First-principles data

Calculations on CuAuF6 in R-3, no. 148 with r²SCAN and HSE06 yield a low-frequency dielectric constant of 14.9. With DFT (r2SCAN), we obtain for Ca2P2O7 (dicalcium diphosphate) in C2/m, no. 12 a low-frequency dielectric constant of 7.2. As measured, Ca2P2O7 (α, P21/c) has a static permittivity of 7.8 (ceramic, microwave frequency). With DFT (r2SCAN), we obtain for Mg2CdS3 in Fdd2, no. 43 a low-frequency dielectric constant of 7.0. Calculations on Ba(H2PO2)2 (barium phosphinate) in Ccce, no. 68 with r²SCAN and r²SCAN+rVV10 yield a low-frequency dielectric constant of 5.2. Calculations on BaMg2(BO3)2 in P-1 with DFT (r2SCAN) yield a low-frequency dielectric constant of 8.7. Calculations on olivine-type CaMnGeO4 with r²SCAN+U and HSE06 yield a low-frequency dielectric constant of 8.5. Calculations on KH4F5 in I41/a with DFT (r2SCAN) yield a low-frequency dielectric constant of 3.8. With DFT (r2SCAN), we obtain for MgZrN2 in I4_1/amd, no. 141 a low-frequency dielectric constant of 51.2. Calculations on YCuOSe in P4/nmm, no. 129 with DFT (r2SCAN) yield a low-frequency dielectric constant of 19.0. Calculations on GeBr2F10 in P2_1/c, no. 14 with r²SCAN and r²SCAN+rVV10 yield a low-frequency dielectric constant of 5.6. With DFT (r2SCAN), we obtain for KNaSmNbO5 in P4/nmm, no. 129 a low-frequency dielectric constant of 13.1. With DFT (r2SCAN), we obtain for Cu2O (red copper oxide) in Fd-3m, no. 227 a low-frequency dielectric constant of 3.3. Experimentally, Cu2O (Pn-3m) has a static permittivity of 7.5 (at 100 Hz to 100 kHz).